Simulation summary

1. Pb3Zr5 (space group P63/mcm, No. 193): r2SCAN+SOC DOS near EF (about ±0.4 eV) 0.650 states/eV per atom
2. NbTiHfSi6 (space group Cm, No. 8), neutral silicon vacancy (next to 4 Hf, 4 Si and 1 Ti), 36-atom supercell, elemental reference states: r²SCAN formation energy E_f 1.6 eV
3. OsFrF6 (space group R-3, No. 148), (11-20) facet, slab thickness = 8.1 Å: GGA-PBEsol surface formation energy 0.1 J m-2
4. NbHfLaN3 (space group P21/m, No. 11), (100) facet, slab thickness = 11.1 Å: SevenNet-l3i5 (machine-learned potential) surface formation energy 1.6 J m-2
5. C54 Al2Ru, sodium atom occupying an aluminum lattice site, 1/32 substitution: r²SCAN calculated ε(lowest unoccupied) − ε(highest occupied) 0.000 eV
6. Cr3TaS8 (space group R-3m, No. 166): r²SCAN lattice parameter a 6.918 angstrom, c-axis length 16.44 angstrom
7. 1T-tantalum disulphide (space group P-3m1, No. 164), antimony atom occupying a tantalum lattice site, 1/9 substitution: r2SCAN+D3(BJ) lattice parameter a 3.422 angstrom, c-axis length 5.873 angstrom, avg. dopant–NN distance (6 neighbors) 2.525 angstrom, atomic volume change ΔΩ/Ω0 2.684 %
8. Zr5P2Se4 (space group C2/m, No. 12), neutral zirconium vacancy (site 2 of 3), 33 atoms/cell: HSE06+D3(BJ) DOS near EF (about ±0.4 eV) 0.300 states/eV per atom
9. orthorhombic SiAs2 (space group Pbam), In substituting for Si (site 1 of 2), 1 in 16: PET-OMat-S+D3(BJ) (machine-learned potential) ΔE_sub 0.6 eV
10. Ti2NbCN2 (space group I4mm): BLYP calculated energy gap 0.0 eV
11. Sn2SiTeSe2S (space group Cm): PET-OMat-S (machine-learned potential) mean atomic volume 32 Å^3/atom
12. Bi2Ca4AsPO12 (space group Cm, No. 8): HSE calculated energy gap 4.6 eV